DFT results

We ran HSE06 hybrid DFT on In3BP3Sb (space group No. 156) (lattice parameters set to Ga3BP3Sb values) (remark: without LO-TO splitting) and found that its maximum zone-center phonon frequency (no LO-TO splitting) is 642 cm-1.